* SnSi3O8 [C2], neutral Si vacancy (site 2 of 2), 24-atom cell: DFT (PBEsol) mean outward shift of the defect site's first shell of neighbours -0.222 Å, largest shift of a host atom 0.585 Å
* Na4CaCS [#187], neutral missing C atom, 28-atom cell: DFT (PBEsol) mean outward shift of the defect site's first shell of neighbours 0.163 Å, largest shift of a host atom 0.163 Å
* ordered Ga0.25Al0.75N [#26], neutral missing N atom (site 1 of 4), 32-atom cell: DFT (PBE) mean outward shift of the defect site's first shell of neighbours -0.038 Å, largest shift of a host atom 0.130 Å
* Pb4Al2TaNbO12 [I4/mmm], neutral O vacancy (next to 1 Al and 1 Nb), 40-atom cell: DFT (PBE) mean outward shift of the defect site's first shell of neighbours 0.181 Å, largest shift of a host atom 0.187 Å
* PtPdSe2S2 [#14], neutral Se-on-Pd antisite defect, 24-atom cell: rev-vdW-DF2 mean outward shift of the defect site's first shell of neighbours 0.188 Å, largest shift of a host atom 0.231 Å
* WMoSSe3 [#156], neutral missing W atom, under -2% of biaxial strain in the (0001) plane, 24-atom cell: PBE+D3(BJ) mean outward shift of the defect site's first shell of neighbours -0.041 Å, largest shift of a host atom 0.123 Å
* Na2Zn2O3 [#14], neutral missing O atom (3-fold site), 28-atom cell: r2SCAN meta-GGA mean outward shift of the defect site's first shell of neighbours -0.289 Å, largest shift of a host atom 0.376 Å
* Zn6S5Se [P3m1], neutral S vacancy (site 3 of 5), 36-atom cell: DFT (PBE) mean outward shift of the defect site's first shell of neighbours -0.084 Å, largest shift of a host atom 0.869 Å
* In7AlAs6Sb2 [#6], neutral missing As atom (site 6 of 6), 32-atom cell: r2SCAN meta-GGA mean outward shift of the defect site's first shell of neighbours -0.113 Å, largest shift of a host atom 0.654 Å
* HfTeS2 [#11], neutral missing Te atom, 32-atom cell: r2SCAN+D3(BJ) mean outward shift of the defect site's first shell of neighbours -0.410 Å, largest shift of a host atom 0.860 Å
* Ga3AlSb4 [Cm], neutral Sb vacancy (site 1 of 6), 32-atom cell: DFT (PBEsol) mean outward shift of the defect site's first shell of neighbours -0.328 Å, largest shift of a host atom 1.013 Å
* HfNbCN [#123], neutral missing Nb atom, 32-atom cell: DFT (PBE) mean outward shift of the defect site's first shell of neighbours 0.046 Å, largest shift of a host atom 0.066 Å
* Hf2Zr2SnS10 [#164], neutral Zr-on-Hf antisite defect, 45-atom cell: PBE+D3(BJ) mean outward shift of the defect site's first shell of neighbours 0.019 Å, largest shift of a host atom 0.020 Å
* WSSe [#187], neutral S-on-Se antisite defect (site 1 of 2), 36-atom cell: PBE+D3(BJ) mean outward shift of the defect site's first shell of neighbours -0.033 Å, largest shift of a host atom 0.033 Å
* MgSiAs2O8 [#38], neutral missing O atom (site 3 of 4), 24-atom cell: r2SCAN meta-GGA mean outward shift of the defect site's first shell of neighbours -0.053 Å, largest shift of a host atom 0.582 Å
* Sn2GeSi [P3m1], neutral Sn-on-Ge antisite (next to 1 Ge and 3 Sn), 32-atom cell: r2SCAN meta-GGA mean outward shift of the defect site's first shell of neighbours 0.112 Å, largest shift of a host atom 0.121 Å
* ZrSi5C6 [R3], neutral Si vacancy (site 3 of 3), 24-atom cell: DFT (PBE) mean outward shift of the defect site's first shell of neighbours 0.112 Å, largest shift of a host atom 0.154 Å
* Mn5Si3-type pentaniobium trisilicide, neutral missing Nb atom (8-fold site), 32-atom cell: DFT (PBE) mean outward shift of the defect site's first shell of neighbours -0.088 Å, largest shift of a host atom 0.107 Å
* TaNb5As6 [#187], neutral missing As atom (site 3 of 3), 36-atom cell: r2SCAN meta-GGA mean outward shift of the defect site's first shell of neighbours -0.018 Å, largest shift of a host atom 0.044 Å
* In2Al3AsSb4 [#8], neutral missing Sb atom (site 2 of 4), 30-atom cell: DFT (PBE) mean outward shift of the defect site's first shell of neighbours -0.504 Å, largest shift of a host atom 1.657 Å
* YScInN3 [#44], neutral Sc-on-Y antisite defect, 30-atom cell: DFT (PBEsol) mean outward shift of the defect site's first shell of neighbours -0.072 Å, largest shift of a host atom 0.079 Å
* NbW2MoS8 [Pmm2], neutral S vacancy (site 4 of 4), 24-atom cell: PBE+D3(BJ) mean outward shift of the defect site's first shell of neighbours -0.032 Å, largest shift of a host atom 0.045 Å
* CuAl2-type chromium diantimonide [#140], neutral missing Sb atom, 24-atom cell: DFT (PBE) mean outward shift of the defect site's first shell of neighbours 0.108 Å, largest shift of a host atom 0.162 Å
* ZrSSe [#187], neutral missing S atom, 24-atom cell: PBE+D3(BJ) mean outward shift of the defect site's first shell of neighbours 0.265 Å, largest shift of a host atom 1.079 Å